Calculated properties

aqueous cleavage of the Ge-Ge bond of Ge(OH)2-Ge on an edge of a ten-atom cage cut from germanium and capped with H, as on a (100) face (a cluster model of germanium) by HF, 3 additional explicit water molecules, 1 M etchant, associative mechanism
functional: r²SCAN-D4/SMD//B3LYP-D4
remark: this method missed its lab check; in ωB97M-V/SMD it lies below a neighboring minimum, so is no barrier from that side
free energy of the H-transfer transition state TS3 relative to the isolated reactants at 25 °C: 105.2 kJ mol⁻¹
Gibbs free energy change at 25 °C from the separated reactants to transition state 4 (H-transfer step): 105.9 kJ mol⁻¹

the aqueous cleavage of the Sb-O bond of Sb(OH)2-OSb(OH)2 (a cluster model of the native oxide of a III-V compound of Sb) by HCl, 3 further explicit waters, etchant at 1 mol/L, its parts already together, associative path
functional: LC-ωPBE-D3(BJ)/SMD//B3LYP-D4
remark: this method missed its lab check; no saddle was found, so a constrained structure stands in for it
free energy of the third transition state (Sb-O bond breaking) with respect to the isolated reactants at 25 °C: 0.6 kJ mol⁻¹

aqueous cleavage of the Si-N bond of Si(OSi(OH)3)(OH)2-NHSiH3 (a cluster model of nitride with silica on it) by OH⁻, 3 additional explicit water molecules, 1 M etchant, associative mechanism
functional: r²SCAN-D4/SMD//B3LYP-D4
remark: this method missed its lab check; in ωB97M-V/SMD it lies below a neighboring minimum, so is no barrier from that side
free energy of the third transition state (Si-N bond breaking) with respect to the isolated reactants at 25 °C: -5.8 kJ mol⁻¹

Si-N bond breaking by OH⁻ (aqueous, SiO_xN_y cluster model Si(NHSiH3)(OSiH3)(OH)-NHSiH3), 3 additional explicit water molecules, 1 M etchant, associative mechanism
functional: r²SCAN-D4/SMD//B3LYP-D4
remark: this method missed its lab check; in ωB97M-V/SMD it lies below a neighboring minimum, so is no barrier from that side
free energy of the third transition state (Si-N bond breaking) with respect to the isolated reactants at 25 °C: 24.0 kJ mol⁻¹

Si–O bond cleavage in SiF3-OSi(OH)3 (a cluster model of SiO2) by HF in aqueous solution, 3 additional explicit water molecules, 1 M etchant, associative mechanism
functional: PBE0-D3(BJ)/SMD//B3LYP-D4
remark: this method missed its lab check; in ωB97M-V/SMD it lies below a neighboring minimum, so is no barrier from that side
free energy of the H-transfer transition state TS3 relative to the isolated reactants at 25 °C: 9.8 kJ mol⁻¹

H3PO4-aided aqueous reaction of water with the SiO2 model cluster SiF3-OSi(OH)3 that breaks the Si–O bond, 3 additional explicit water molecules, 1 M etchant, associative mechanism
functional: r²SCAN-D4/SMD//B3LYP-D4
remark: this method missed its lab check; in ωB97M-V/SMD it lies below a neighboring minimum, so is no barrier from that side
Gibbs free energy of TS3 (2 H transfers) relative to the separated reactants at 25 °C: 10.1 kJ mol⁻¹

the aqueous cleavage of the Ge-N bond of Ge(OH)3-NHGeH3 (a cluster model of germanium oxynitride) by F⁻, 3 further explicit waters, etchant at 1 mol/L, associative path
functional: ωB97M-V/C-PCM//B3LYP-D4
remark: this method missed its lab check; in ωB97M-V/SMD it lies below a neighboring minimum, so is no barrier from that side
free energy of the H-transfer transition state TS3 relative to the isolated reactants at 25 °C: 40.9 kJ mol⁻¹

the aqueous cleavage of the Si-N bond of Si(NH2)3-NH2 (a cluster model of silicon nitride) by H3PO4 with H3O⁺, 3 further explicit waters, etchant at 1 mol/L, its parts already together, associative path
functional: r²SCAN-D4/SMD//B3LYP-D4
remark: this method missed its lab check
Gibbs energy of the third activated complex (Si-O bond forming) minus the summed Gibbs energies of the individual reactants at 25 °C: -99.9 kJ mol⁻¹
G_rel of the 4th intermediate (adduct, 25 °C, separated reactants as reference): -151.9 kJ mol⁻¹
ΔG(INT5, adduct) at 25 °C relative to separated reactants: -148.8 kJ mol⁻¹
Gibbs free energy of intermediate 6 (adduct) relative to the separated reactants at 25 °C: -200.8 kJ mol⁻¹
Gibbs free energy of the fifth transition state (Si–N bond cleavage) relative to the separated reactants at 25 °C: -136.9 kJ mol⁻¹
Gibbs free energy of the product complex relative to the separated reactants at 25 °C: -202.0 kJ mol⁻¹

breaking of the Si-Ge bond in a cluster model of SiGe, Si(SiH3)2(OH)-GeH3, on reaction with HF2⁻ in the aqueous phase, 3 additional explicit water molecules, 1 M etchant, associative mechanism
functional: PBE0-D3(BJ)/SMD//B3LYP-D4
remark: this method missed its lab check; in ωB97M-V/SMD it lies below a neighboring minimum, so is no barrier from that side
free energy of the H-transfer transition state TS3 relative to the isolated reactants at 25 °C: 44.6 kJ mol⁻¹

breaking of the Si-N bond in a cluster model of SiCN, Si(NH2)3-NHSi(CH3)3, on reaction with OH⁻ in the aqueous phase, 3 additional explicit water molecules, 1 M etchant, associative mechanism
functional: r²SCAN-D4/SMD//B3LYP-D4
remark: this method missed its lab check; in ωB97M-V/SMD it lies below a neighboring minimum, so is no barrier from that side
free energy of the third transition state (Si-N bond breaking) with respect to the isolated reactants at 25 °C: 45.4 kJ mol⁻¹

Ge–Si bond oxidation by aqueous HO2⁻ in the Ge(OSiH3)3-SiH3 cluster model of native-oxide-covered SiGe, 3 additional explicit water molecules, 1 M etchant, stepwise oxidation
functional: PBE0-D3(BJ)/SMD//B3LYP-D4
remark: this method missed its lab check; in ωB97M-V/SMD it lies below a neighboring minimum, so is no barrier from that side
free energy of the third transition state (Ge-Si bond breaking) with respect to the isolated reactants at 25 °C: -4.5 kJ mol⁻¹

silicon–hydrogen bond scission in Si(OH)2F-H on reaction with OH⁻ under aqueous conditions, 3 additional explicit water molecules, 1 M etchant, associative mechanism
functional: ωB97M-V/SMD//B3LYP-D4
remark: this method missed its lab check; in ωB97M-V/SMD it lies below a neighboring minimum, so is no barrier from that side
free energy of the H-transfer transition state TS3 relative to the isolated reactants at 25 °C: -1.3 kJ mol⁻¹

the aqueous cleavage of the Si-O bond of Si(OSiH3)(OH)2-OSiH3 (a cluster model of SiO2) by HF, 1 further explicit water, etchant at 1 mol/L, associative path
functional: r²SCAN-D4/SMD//B3LYP-D4
remark: this method missed its lab check; in ωB97M-V/SMD it lies below a neighboring minimum, so is no barrier from that side
free energy of the third transition state (Si-O bond breaking) with respect to the isolated reactants at 25 °C: 35.4 kJ mol⁻¹

the aqueous cleavage of the Si-C bond of Si(OH)3-CH2SiH3 (a cluster model of SiC or SiCO) by acid hydrolysis with H3O⁺, 3 further explicit waters, etchant at 1 mol/L, dissociative path
functional: DLPNO-CCSD(T)/CBS//B3LYP-D4 plus ωB97M-V/SMD solvation
remark: this method missed its lab check; in ωB97M-V/SMD it lies below a neighboring minimum, so is no barrier from that side; probably too high, as the hydronium must stay beside the bond
free energy of the H-transfer transition state TS3 relative to the isolated reactants at 25 °C: 139.1 kJ mol⁻¹

aqueous cleavage of the Si-Si bond of SiH2(OH)-SiH2PH2 (a cluster model of phosphorus-doped silicon) by HF2⁻, 3 additional explicit water molecules, 1 M etchant, associative mechanism
functional: LC-ωPBE-D3(BJ)/SMD//B3LYP-D4
remark: this method missed its lab check; in ωB97M-V/SMD it lies below a neighboring minimum, so is no barrier from that side
Gibbs free energy of TS3 (3 H transfers) relative to the separated reactants at 25 °C: 66.9 kJ mol⁻¹

Ga–P bond cleavage in GaCl2(H2O)-PH2 (a cluster model of GaP) by HCl in aqueous solution, reactants plus 3 explicit H2O, preformed etchant complex conc. 1 M, incoming group attaches to the metal first
functional: LC-ωPBE-D3(BJ)/SMD//B3LYP-D4
remark: this method missed its lab check; in ωB97M-V/SMD it lies below a neighboring minimum, so is no barrier from that side; includes the metal's uptake of water; the metal may hold too few waters
free energy of the third transition state (Ga-P bond breaking) with respect to the isolated reactants at 25 °C: -25.0 kJ mol⁻¹

Si nitride Si-N bond cleavage by HF2⁻ (SiH(OH)2-NHSiH3 cluster, aqueous phase), 3 additional explicit water molecules, 1 M etchant, associative mechanism
functional: PBE0-D3(BJ)/SMD//B3LYP-D4
remark: this method missed its lab check; in ωB97M-V/SMD it lies below a neighboring minimum, so is no barrier from that side
free energy of the third transition state (Si-N bond breaking) with respect to the isolated reactants at 25 °C: -8.2 kJ mol⁻¹

Si–Sn bond cleavage in SiF3-SnH3 (a cluster model of SiGeSn) by HF in aqueous solution, 3 additional explicit water molecules, 1 M etchant, associative mechanism
functional: ωB97M-V/C-PCM//B3LYP-D4
remark: this method missed its lab check; no saddle was found, so a constrained structure stands in for it
Gibbs free energy of TS3 (Si–O bond formation with H transfer) relative to the separated reactants at 25 °C: 53.7 kJ mol⁻¹

aqueous cleavage of the Ge-H bond of GeH(GeH3)2-H (a cluster model of germanium) by water (helped by ethylenediamine), 3 additional explicit water molecules, 1 M etchant, associative mechanism
functional: LC-ωPBE-D3(BJ)/SMD//B3LYP-D4
remark: this method missed its lab check; in ωB97M-V/SMD it lies below a neighboring minimum, so is no barrier from that side
free energy of the H-transfer transition state TS3 relative to the isolated reactants at 25 °C: 133.5 kJ mol⁻¹

reaction Sn(OH)3-OSn(OH)2CH3 + HF (aqueous Sn–O cleavage, tin-oxo resist cluster model), 3 additional explicit H₂O, etchant at 1 mol L⁻¹, path starting with binding of the new group at the metal center
functional: ωB97M-V/SMD//B3LYP-D4
remark: this method missed its lab check; in ωB97M-V/SMD it lies below a neighboring minimum, so is no barrier from that side; includes the metal's uptake of water; the metal may hold too few waters; forms with a further bridge, which can be much lower, were left out
free energy of the third transition state (Sn-O bond breaking) with respect to the isolated reactants at 25 °C: -38.3 kJ mol⁻¹

bond-cleaving attack of water, assisted by H3PO4, on the Si–O bond of the SiON cluster model Si(NH2)3-OSiH3 in the aqueous phase, 3 additional explicit water molecules, 1 M etchant, associative mechanism
functional: LC-ωPBE-D3(BJ)/SMD//B3LYP-D4
remark: this method missed its lab check; in ωB97M-V/SMD it lies below a neighboring minimum, so is no barrier from that side
Gibbs free energy of TS3 (2 H transfers) relative to the separated reactants at 25 °C: -10.9 kJ mol⁻¹
Gibbs free energy change at 25 °C from the separated reactants to transition state 4 (H-transfer step): -60.1 kJ mol⁻¹

As-doped oxide etching by H3PO4(aq) (cluster SiF3-OAs(OH)2, Si-O bond broken), 3 additional explicit water molecules, 1 M etchant, associative mechanism
functional: ωB97M-V/C-PCM//B3LYP-D4
remark: this method missed its lab check; in ωB97M-V/SMD it lies below a neighboring minimum, so is no barrier from that side; a structure keeps a stray imaginary mode
free energy of the H-transfer transition state TS3 relative to the isolated reactants at 25 °C: 30.3 kJ mol⁻¹

F⁻-induced Si–N bond scission in Si(OH)3-NHSiH3 (a cluster representing silicon nitride) in water, 3 additional explicit water molecules, 1 M etchant, associative mechanism
functional: ωB97M-V/SMD//B3LYP-D4
remark: this method missed its lab check; in ωB97M-V/SMD it lies below a neighboring minimum, so is no barrier from that side
free energy of the H-transfer transition state TS3 relative to the isolated reactants at 25 °C: 59.0 kJ mol⁻¹

combined attack of HF(aq) and H3O⁺(aq) that cleaves the Si–N bond in silicon nitride modeled as the cluster SiF3-NHSiH3, 3 additional explicit water molecules, 1 M preassociated etchant, associative pathway
functional: ωB97M-V/SMD//B3LYP-D4
remark: this method missed its lab check; no saddle was found, so a constrained structure stands in for it
free energy of the third transition state (Si-N bond breaking) with respect to the isolated reactants at 25 °C: 5.8 kJ mol⁻¹